First-principles data

MgNiP (space group P4/nmm), (100) slab, 11.3 Å thick / hybrid DFT (HSE06) (remark: doubtful: it includes the strain energy of another functional's geometry) / surface energy γ 1.16 J/m²